Compound  Space group  Theory  Result
NaRuO2F2  #14  r2SCAN meta-GGA  minimum ruthenium–oxygen bond distance d_min 1.86 Å; minimum ruthenium–fluorine bond distance d_min 1.97 Å; minimum sodium–fluorine bond distance d_min 2.17 Å
Hf2InB  P63/mmc  r2SCAN meta-GGA  minimum hafnium–boron bond distance d_min 2.34 Å; minimum hafnium–indium bond distance d_min 3.19 Å
Ag4InBi  #216  r2SCAN meta-GGA  nearest-neighbour Ag–Ag distance 2.80 Å; minimum silver–bismuth bond distance d_min 3.29 Å; minimum silver–indium bond distance d_min 3.29 Å
Y2CoIn8  #123  r2SCAN meta-GGA  minimum cobalt–indium bond distance d_min 2.70 Å; nearest-neighbour In–In distance 2.86 Å; minimum yttrium–indium bond distance d_min 3.22 Å